HSE06 run on triclinic La₆Ge₃I₅ (space group P-1, #2), chlorine incorporated on the iodine sublattice (site 2 of 3), sublattice concentration 1/10 finished: density of states within about 0.4 eV of the Fermi energy = 0.206 states/eV per atom
vdW-DF3-opt1 run on monoclinic MgSbSe₂I (space group C2/m, #12) finished: theoretical smallest direct gap = 1.258 eV
r2SCAN+rVV10 run on Ni6Zn2Ge (space group P-62m), (10-10) surface, 5.9 Å film finished: work function = 4.92 eV
r2SCAN run on monoclinic Ga₆AlInAs₆Sb₂ (space group Pm, #6) finished: median photon energy of the optical transitions = 3.941 eV, mixing energy relative to Ga₃AlAs₃Sb and Ga₃InAs₃Sb in the R3m structure = -1.806 meV/atom
LDA run on cubic Ra₂ScPtO₆ (space group Fm-3m, #225) finished: density of states within about 0.4 eV of the Fermi energy = 0.545 states/eV per atom
r2SCAN+SOC run on Al4Hf2ZrC6 (space group R-3m) finished: density of states within about 0.4 eV of the Fermi energy = 0.119 states/eV per atom
r2SCAN+SOC run on BaZnSn2 (space group Cmcm), (001) surface, 7.1 Å film (remark: doubtful: it includes the strain energy of another functional's geometry) finished: surface energy σ = 0.62 J m⁻²
r2SCAN run on tetragonal Ru₅CoAl₆ (space group P4/mmm, #123), neutral interstitial nitrogen atom, 24-atom supercell, referenced to the pure elements finished: energy of formation = 0.51 eV